Simulation summary

Calculations on the etch step H2O2(g) → H2O (near the surface, with no covalent bond to it) + O (on the site's own Si and its neighbour Si), with the surface's Si-Si (the named bond) parted (the first reaction of H2O2 near the Si-Si dimer bond of (*Si)2(*SiH)Si(OH)) on Si(100)-(2×1), with one H on each dimer atom (1.18 nm² cell) with r2SCAN+rVV10 yield a zero-point correction to the activation barrier (from the adsorbed state) of -0.04 eV, a zero-point correction to the transition-state energy (relative to the separated reactants) of 0.02 eV, a zero-point correction to the adsorption energy before reaction of 0.06 eV and a zero-point correction to the reaction energy (from the separated reactants to the product) of 0.06 eV.
Calculations on the ligand transfer F* + SiHCl(CH3)2 → Cl* + SiHF(CH3)2, which hands Cl to a top Si atom (originally bonded to 3 O and 1 F) on crystalline SiO<sub>2</sub> in the α-cristobalite form, (101) face, with 4.9 F atoms/nm² (surface area of 1.63 nm² per cell) with r2SCAN+rVV10 yield a zero-point correction to the activation barrier (from the adsorbed state) of -0.01 eV, a zero-point correction to the transition-state energy (relative to the separated reactants) of 0.01 eV, a zero-point correction to the adsorption energy before reaction of 0.02 eV and a zero-point correction to the reaction energy (from the separated reactants to the separated products) of -0.01 eV.